Calculated properties

Task: estimate the r2SCAN result for an In atom (bonded to 4 O; to 5 O without the defect; 3.44 Å from the defect) at interstitial H (charge -1; as a hydroxyl; nearest metals Zn at 2.7 Å, In at 2.7 Å, Ga at 3.0 Å, Ga at 3.1 Å and In at 3.2 Å) in a-InGaZnO4 at a low density of 5.24 g/cm³ (remark: not checked against measurements; a learned potential made the glass; metals trap two of the electrons, and in HSE06 such forms are almost never as stable as charge +1; includes a lasting rearrangement of the glass; without the cell's charged background, about 0.2 eV higher per unit of positive charge; with the core hole its sign may differ).
Answer: In 1s BE shift (initial state only) vs. mean In BE of the defect-free film -0.06 eV and In 1s binding energy shift in the initial-state approximation, relative to the same atom without the defect 0.09 eV